Simulation summary

fluorinated β-Ga2O3(010), with 11.6 F per nm², reaction Ga(TMEDA)* + 3 F* → Ga vacancy + GaF3(TMEDA)(g) (TMEDA = tetramethylethylenediamine) at a top Ga atom (originally bonded to 3 F and 2 O), 1.37 nm² cell; r²SCAN+rVV10 (remark: not checked against measurements; the surface is metastable, as it has a lower form); desorption energy of the etching product: 5.47 eV
O interstitial in amorphous InGaZnO4, settles as a peroxide anion when the defect charge is 0, O coordination 1.84 Å (Ga) and 2.18 Å (In), partner O coordination 1.98 and 2.02 Å (both Zn); DD-PBE0 (remark: a learned potential made the glass; not checked against measurements, and a related check on crystals missed; one site in one model); charge-state transition level (2-/0) under the CBM: 1.40 eV; charge-state transition level (2-/0) referenced to the VBM: 2.20 eV
OH-terminated amorphous HfO2 (6.7 OH nm⁻²), methoxytrimethylsilane adsorbed, surface cell area 1.19 nm²; r²SCAN+rVV10 (remark: one patch of a glass that a learned potential made); shortest O–Hf distance between the molecule and the surface (O in the molecule, Hf in the surface): 2.39 Å; Bader net charge of the adsorbate: 0.01 e
0.463 at.% In-substituted Si (Fd-3m, impurity density 2.3×10²⁰ cm⁻³), periodically repeated neutral dopants, lattice constants fixed at the undoped r2SCAN values, no SOC; r2SCAN (remark: not checked against measurements); number of free holes per dopant atom: 1
Ge-substituted perovskite BaTiO3 (1 Ge on Ti sites per 8 formula units), monodomain R3m crystal, stress-free lattice, a ≤ b ≤ c in the pseudocubic frame, fixed-strain values at 0 K; r²SCAN+rVV10 with PBEsol's Born charges and ε∞ (remark: this method missed its lab check; seems to include a switch that may be irreversible; the cell is polar, so this may be a frozen ferroelectric's response); large-signal permittivity along c over ±1 MV/cm: 242; P(1 MV/cm) − P(0) along c in the stiffer sense: 4.77 μC cm⁻²; stored energy per unit volume at 1 MV/cm applied along c in the stiffer sense: 2.23 J/cm³; field-induced polarization at 1 MV/cm along c (softer field polarity): 37.95 μC cm⁻²; volumetric energy density stored on charging to 1 MV/cm along c with the softer bias polarity: 3.59 J/cm³
free-standing 2H-MoTe2 monolayer with Sb at the Mo site; HSE06 (remark: a lower bound, as the guest's own compounds aren't counted; not checked against measurements); E_f(q = 0), Mo-rich, μ_Sb = μ(solid Sb): 3.67 eV; E_f(q = 0), Te-rich, μ_Sb = μ(solid Sb): 2.67 eV
an adlayer of atomic F on Si-terminated ZrSi2(021) (axes c < a < b), 0.92 nm² cell; r²SCAN+rVV10//rev-vdW-DF2 (remark: not checked against measurements; lies above a mixture of thinner and denser layers in rev-vdW-DF2); ΔEf per adsorbate at 4.4 nm^-2 vs. F2(g), mean: -4.29 eV
amorphous SiO2 with a surface OH density of 4.1 nm⁻², surface O atom (bonded to Si, and to Si of the adsorbate; 0.4 Å below the adsorbate-free surface's top heavy atom) beside the adsorbed product of the step O-SiH(NMe2)2* + H2O → O-SiH(NMe2)(OH)* + HNMe2 (earlier: SiH(NMe2)3 binds at O-H and loses NMe2 as HNMe2), surface concentration Γ = 0.69 nm⁻²; r²SCAN ΔSCF on r²SCAN+rVV10 geometries (remark: its lab check passed, but had no case like this; one small patch, and a learned potential made the glass; the surface is metastable, as it has a lower form; the product may have lower forms); binding energy Eb of the oxygen 1s level with respect to the vacuum level of the surface without adsorbates (calibrated to one measured line): 537.91 eV; ΔEB(O 1s) relative to the substrate line: -0.29 eV; initial-state part of BE(O 1s) − BE(substrate O 1s): -0.35 eV; O 1s core-level shift from the substrate line (final-state part only): 0.06 eV
gas-phase abstraction Ir(MeCp)(cod) + OH → Ir(cyclo[CH2CH2CHCHCH2CHCHCH])(MeCp) + H2O, cod: 1,5-cyclooctadiene; ωB97X-D3(BJ); reaction entropy change ΔS at 298 K and a pressure of 1 bar: 16.9 J/(mol K); zero-point vibrational energy contribution to the heat of reaction: -4.9 kJ/mol
Se-substituted GaAs (F-43m, 3.7% Se occupancy on the As site, 8.1×10²⁰ cm⁻³), periodically repeated neutral dopants, lattice constants fixed at the undoped r2SCAN values, no SOC; HSE06 on r²SCAN geometries (remark: this method missed its lab check; the sampled k-points may miss some valleys); optical (conductivity) effective mass of electrons: 0.211 m0; bare plasma energy: 2.31 eV
added Ru atom in a-Si4O5N2, average of the lowest-energy sites of the cells; DD-PBE0 on r²SCAN geometries (remark: not checked against measurements; a learned potential made the glass; this method may prefer other sites); charge-state transition level (2+/3+) referenced to the VBM: 0.83 eV; charge-state transition level (+/2+) referenced to the VBM: 2.03 eV
amorphous mixed oxide of indium, gallium and zinc in the atomic proportions 3:1:2, O atom (of a hydroxyl; neighbours Zn at 2.07 Å (which has 4 O), In at 2.12 Å (5 O); H at 0.981 Å; 0.98 Å from the defect) at interstitial H (charge +1; as a hydroxyl; nearest metals Zn at 2.4 Å, In at 2.7 Å, In at 2.7 Å, In at 2.7 Å and Ga at 3.4 Å), convolved with a 1 eV broadening function, energies calibrated on the observed peak of ZnO; r²SCAN with a full core hole (remark: not checked against measurements; a learned potential made the glass); cross section at the 1st of 2 maxima in the O K-edge NEXAFS spectrum: 1.48 Mb; O K-edge absorption cross section at the 2nd of 2 peaks: 0.50 Mb
one Zn atom on free-standing monolayer 1H-TaS2 with one Ta vacancy; r²SCAN+rVV10 on rev-vdW-DF2 geometries (remark: not checked against measurements; a trap on the path costs more to leave; leaving the opening costs more; noisy, as this method makes the sheet falsely magnetic); cross-layer diffusion barrier starting at the landing site: 0.19 eV
osmium (Os) (P6_3/mmc, no. 194), freestanding nanowire (growth direction [0001], diameter 0.64 nm), longitudinal transport at 300 K, 10 atoms per period; RPBE on rescaled r²SCAN geometries (remark: not checked against measurements; functionals differ widely on its moments); conductance in the ballistic limit: 5.69 G₀; Sharvin conductance per unit area: 1.33 ×10¹⁵ S/m²; ballistic conductance per area normalized to the bulk value: 0.942; relative conductivity σ/σ_bulk (constant-τ approximation, same τ for both): 0.520; max(Gup, G_down)/G_total in the ballistic limit: 50 %
amorphous mixed oxide of indium, gallium and zinc in the atomic proportions 1:1:4, O atom (bonded to 1 In and 3 Zn; 3.59 Å from the defect) at an O vacancy (charge +2; the missing O was bonded to 1 In and 3 Zn; nearest metals In at 2.0 Å, Zn at 2.4 Å, Zn at 2.4 Å, Zn at 2.5 Å and Zn at 3.1 Å); r2SCAN (remark: not checked against measurements; a learned potential made the glass; without the cell's charged background, about 0.2 eV higher per unit of positive charge; with the core hole its sign may differ); O 1s binding energy shift in the initial-state approximation, relative to the O mean in the pristine film: -0.29 eV; defect-induced initial-state shift in the O 1s binding energy of the same atom: 0.11 eV
individual NO molecule on an unsupported, one-atom-thick h-BN membrane perforated by removing one six-atom ring, with each of the 6 rim atoms bonded to one hydrogen atom; r²SCAN+rVV10 (remark: r2SCAN+rVV10 missed its lab check on the few such cases measured; bonds of the sheet break open; the molecule pulls one of the sheet's atoms from its place; one such state, which may not be the lowest); energy relative to the free gas (dissociated and chemisorbed): -1.56 eV
MoOCl4* dissociation to MoOCl3* + Cl* on O/Mo(110) with 10.7 O atoms/nm², supercell area of 1.12 nm²; RPBE//rev-vdW-DF2 (remark: the layer has a lower arrangement that the search missed; the barrier may be far too high, as the path may not begin at the reactant's lowest pose; the layer rearranges into a higher form than its reference, and a lower one may exist; a lower path, on which other bonds change too, may exist); apparent activation barrier, referenced to the gas-phase reactant: -0.05 eV
amorphous mixed oxide of indium, gallium and zinc in the atomic proportions 3:2:1, Zn atom (bonded to 5 O at 2.01 to 2.18 Å), defect-free, melt-quenched sample 2; r2SCAN (remark: such values missed their lab check; a learned potential made the glass); ⁶⁷Zn quadrupole coupling constant (C_Q): 17.2 MHz; EFG asymmetry parameter η: 0.84
a 5-layer stack of WS2 in AbA BcB CaC BcB AbA stacking, sites lettered from the bottom, anions in capitals; optB86b-vdW (remark: not checked against measurements); lattice constant (fixed at the monolayer value): 3.168 Å; Eb per interface: 25.10 meV/Å²; potential step (top vacuum minus bottom vacuum): 0.0 mV; 2D sheet polarization normal to the plane (positive toward the top): 0.000 pC/m
Au (Fm-3m), cleavage through a sheet of In on Au sites in the (111) plane, 3.39 In per nm² or 1 per 4 primitive cells of the plane, neutral cell, cut between atomic planes 2.38 Å apart; RPBE on rescaled r²SCAN geometries (remark: not checked against measurements); relaxed cleavage energy (sum over both faces): 0.832 J m⁻²
gas-phase ligand-exchange reaction SiF4 + Zn(C2H5)2 → SiF3CH2CH3 + Zn(C2H5)F; r²SCAN-D4//ωB97X-D3(BJ) (remark: not checked against measurements); ΔHr(T = 298 K): 10.5 kJ/mol
amorphous Ga-Zn-O with Ga:Zn = 5:1, Ga atom (neighbours O at 1.79, 1.85, 1.85 and 2.13 Å; nearest metal Ga at 2.82 Å; 2.05 Å from the defect) at an O vacancy (charge +1; the missing O was bonded to 2 Ga and 2 Zn; nearest metals Ga at 2.0 Å, Ga at 2.1 Å, Zn at 2.5 Å, Zn at 2.7 Å and Ga at 3.1 Å); HSE06 on r²SCAN geometries (remark: a learned potential made the glass; this form is never the stable one in HSE06); s-like net spin within the atom's PAW radius: 0.005 electrons; p-orbital spin population in the atom's PAW sphere: 0.003 electrons; spin-up minus spin-down d occupation in the atom's PAW sphere: 0.001 electrons
gaseous AsH2(CF3), name: (trifluoromethyl)arsine; ωB97M-V//ωB97X-D3(BJ) (remark: the ion is at best metastable); As-centred 4p character of the orbital holding the additional electron in the structurally relaxed anion: 59 %; C-centred 2s character of the orbital holding the additional electron in the structurally relaxed anion: 16 %; C-centred 2p character of the orbital holding the additional electron in the structurally relaxed anion: 10 %; F-centred 2p character of the orbital holding the additional electron in the structurally relaxed anion: 6 %; portion of the geometry-optimised anion's extra-electron orbital falling outside the shells occupied in the free atoms: 9 %; r.m.s. radius of the attached electron's orbital in the geometry-optimised anion: 2.1 Å
beta-silicon nitride, (C_Si + C_Si) complex, charge -4, C1 but nearly Cs symmetry, local vibrational mode: the 3rd highest of 5 found about its light atoms; r2SCAN (remark: the structure may be metastable in r2SCAN; further local modes may be missing; may lie within the host's longitudinal optical band); ¹²C→¹³C isotope shift of the harmonic frequency with both defect C atoms substituted: -24.3 1/cm